Relaxed structures from a DFT study of gaseous As(NEt2)2(OH); name: bis(diethylamino)(hydroxy)arsine

They can include metastable forms and fragments. An ion may have rearranged or come apart. Learned potentials proposed many of the starting structures.

The neutral form of As(NEt2)2(OH) (1 As, 8 C, 21 H, 2 N and 1 O atoms, singlet), relaxed in ωB97X-D3(BJ):
33
pbc="F F F"
As 0.485 0.596 1.231
C 1.78 -3.217 0.985
C 2.022 -1.718 1.146
N 1.089 -0.919 0.344
C 1.501 -0.742 -1.05
C 2.597 0.3 -1.278
H 2.504 -3.798 1.579
H 1.879 -3.531 -0.066
H 0.764 -3.48 1.319
H 3.073 -1.479 0.893
H 1.895 -1.452 2.207
H 1.835 -1.724 -1.427
H 0.617 -0.47 -1.645
H 3.494 0.087 -0.675
H 2.241 1.308 -1.012
H 2.901 0.323 -2.337
C -2.36 2.743 0.99
C -1.187 2.461 0.05
N -0.765 1.063 -0.01
C -1.775 0.09 -0.412
C -2.318 0.339 -1.817
H -2.563 3.825 1.039
H -2.138 2.384 2.008
H -3.284 2.248 0.653
H -0.314 3.053 0.37
H -1.429 2.813 -0.968
H -2.616 0.062 0.308
H -1.301 -0.904 -0.377
H -1.497 0.393 -2.55
H -2.995 -0.477 -2.116
H -2.888 1.279 -1.878
O -0.443 -0.332 2.458
H -0.808 -1.125 2.041

The cation of As(NEt2)2(OH) (1 As, 8 C, 21 H, 2 N and 1 O atoms, charge +1, doublet), relaxed in ωB97X-D3(BJ):
33
pbc="F F F"
As 0.801 -1.349 -0.11
C 3.091 1.174 -1.768
C 1.849 1.416 -0.895
N 0.864 0.38 -1.132
C -0.128 0.651 -2.151
C -0.987 -0.537 -2.554
H 3.815 1.979 -1.576
H 3.564 0.215 -1.516
H 2.839 1.184 -2.838
H 2.136 1.388 0.164
H 1.393 2.39 -1.132
H -0.752 1.482 -1.768
H 0.411 1.071 -3.02
H -1.674 -0.224 -3.353
H -1.604 -0.901 -1.719
H -0.379 -1.367 -2.941
C -1.105 1.492 1.627
C -0.245 0.287 1.99
N -0.41 -0.855 1.085
C -1.723 -1.512 1.014
C -2.191 -2.058 2.358
H -2.18 1.258 1.666
H -0.874 1.866 0.617
H -0.922 2.312 2.338
H -0.474 -0.05 3.013
H 0.821 0.555 2
H -1.639 -2.342 0.291
H -2.476 -0.816 0.605
H -2.398 -1.254 3.079
H -3.124 -2.624 2.221
H -1.437 -2.731 2.793
O 2.282 -0.86 0.721
H 2.855 -1.621 0.891

The anion of As(NEt2)2(OH) (1 As, 8 C, 21 H, 2 N and 1 O atoms, charge -1, doublet), relaxed in ωB97X-D3(BJ):
33
pbc="F F F"
As 0.119 0.065 1.555
C 2.364 -2.777 -0.02
C 2.385 -1.322 0.468
N 1.283 -0.525 -0.006
C 1.606 0.392 -1.069
C 1.834 -0.267 -2.438
H 3.201 -3.362 0.409
H 2.429 -2.836 -1.119
H 1.417 -3.252 0.283
H 3.364 -0.861 0.206
H 2.356 -1.347 1.581
H 0.764 1.097 -1.155
H 2.512 1.001 -0.826
H 0.958 -0.876 -2.717
H 2.716 -0.93 -2.429
H 1.996 0.494 -3.224
C -1.074 3.098 0.517
C -1.931 1.836 0.484
N -1.134 0.639 0.277
C -1.839 -0.443 -0.385
C -3.007 -1.039 0.413
H -1.703 3.994 0.662
H -0.507 3.213 -0.422
H -0.366 3.037 1.356
H -2.637 1.906 -0.369
H -2.536 1.793 1.408
H -1.1 -1.229 -0.605
H -2.217 -0.079 -1.365
H -3.793 -0.288 0.598
H -3.465 -1.887 -0.127
H -2.647 -1.395 1.391
O -0.943 1.153 2.942
H -0.403 0.996 3.725

The neutral form of As(NEt2)(OH) (1 As, 4 C, 11 H, 1 N and 1 O atoms, doublet), relaxed in ωB97X-D3(BJ):
18
pbc="F F F"
As -0.932 -0.999 -1.839
C -0.292 2.135 -0.174
C 0.588 0.889 -0.28
N -0.174 -0.351 -0.33
C -0.639 -0.907 0.933
C 0.437 -1.717 1.655
H -0.948 2.214 -1.055
H -0.931 2.104 0.722
H 0.324 3.047 -0.12
H 1.282 0.836 0.577
H 1.212 0.945 -1.183
H -1.011 -0.097 1.586
H -1.509 -1.557 0.734
H 1.322 -1.098 1.874
H 0.057 -2.113 2.611
H 0.761 -2.562 1.028
O 0.407 -0.492 -2.935
H 0.046 -0.276 -3.804

The cation of As(NEt2)(OH) (1 As, 4 C, 11 H, 1 N and 1 O atoms, charge +1, singlet), relaxed in ωB97X-D3(BJ):
18
pbc="F F F"
As 1.777 0.589 0.53
C -0.475 -2.146 -0.191
C -0.016 -0.966 -1.039
N 0.257 0.229 -0.207
C -0.898 1.12 0.03
C -0.605 2.277 0.968
H -1.377 -1.904 0.391
H -0.716 -2.995 -0.848
H 0.319 -2.467 0.5
H 0.893 -1.216 -1.6
H -0.788 -0.666 -1.763
H -1.709 0.49 0.429
H -1.224 1.489 -0.956
H -0.306 1.932 1.973
H -1.516 2.879 1.091
H 0.173 2.95 0.572
O 2.638 -0.788 -0.07
H 3.573 -0.808 0.192

The anion of As(NEt2)(OH) (1 As, 4 C, 11 H, 1 N and 1 O atoms, charge -1, singlet), relaxed in ωB97X-D3(BJ):
18
pbc="F F F"
As -1.017 -1.366 -1.428
C -0.045 1.917 -1.568
C 0.285 0.998 -0.395
N -0.755 0.008 -0.155
C -0.881 -0.358 1.246
C 0.31 -1.122 1.842
H -0.224 1.305 -2.466
H -0.963 2.491 -1.36
H 0.781 2.625 -1.767
H 0.401 1.619 0.519
H 1.279 0.531 -0.567
H -1.056 0.563 1.848
H -1.783 -0.982 1.34
H 1.232 -0.516 1.812
H 0.117 -1.39 2.898
H 0.492 -2.036 1.257
O 0.612 -2.33 -1.202
H 1.213 -1.958 -1.853
